Simulation summary

According to PBEsol+DMFT at 600 K, dichromium pentoxide [Pmmn] (double counting: following, kelvin: 600) has a magnetic-ion contribution to the states at the poorer edge of that gap of 0.00 %.
At the PBEsol+DMFT at 600 K level, Ac₂MoO₅ (actinium molybdenum oxide) [Pnma] (double counting: following, bands: pbesol, kelvin: 600) shows a magnetic-ion contribution to the states at the poorer edge of that gap of 66 %.
At the PBEsol+DMFT at 600 K level, ZnNiRuO₄ (zinc nickel ruthenium oxide) [Imma] (double counting: following, bands: pbesol, kelvin: 600) shows a magnetic-ion contribution to the states at the poorer edge of that gap of 79 %.
According to PBEsol+DMFT at 600 K, NiO [Fm-3m] (double counting: following, kelvin: 600) has a magnetic-ion contribution to the states at the poorer edge of that gap of 0.00 %.
At the PBEsol+DMFT at 600 K level, Sr₃Co₂O₆ (strontium cobalt oxide) [Ccce] shows a magnetic-ion contribution to the states at the poorer edge of that gap of 56 %.
At the PBEsol+DMFT at 600 K level, Bi4Fe3O12 [I-43d] (double counting: following, bands: pbesol, kelvin: 600) shows a magnetic-ion contribution to the states at the poorer edge of that gap of 37 %.
According to PBEsol+DMFT at 600 K, Y₂Mo₂O₇ pyrochlore (double counting: following, bands: pbesol, kelvin: 600) has a magnetic-ion contribution to the states at the poorer edge of that gap of 0.00 %.